According to PBE, ordered Hg0.5Zn0.5Se (P3m1) (ordering with P3m1 symmetry, 25% of pairs unlike) has a volume of 27 Å³ per atom.